DFT results

amorphous InGaZnO4 (cooled at 270 K/ps), O atom (bonded to 3 Ga; to 3 Ga and 1 Zn without the defect; 3.71 Å from the defect) at an O vacancy holding two H (charge +2; as one H on metal and a hydroxyl; the missing O was bonded to 2 Ga and 1 Zn; nearest metals Ga at 1.8 Å, Zn at 1.9 Å, Ga at 2.4 Å, In at 2.8 Å and Zn at 3.6 Å) by r2SCAN meta-GGA (remark: not checked against measurements; a learned potential made the glass; includes a lasting rearrangement of the glass; without the cell's charged background, about 0.2 eV higher per unit of positive charge; with the core hole its sign may differ) => initial-state O 1s binding-energy shift (relative to its element's mean in the defect-free film) 0.37 eV, initial-state O 1s binding-energy shift (relative to the same atom without the defect) 0.17 eV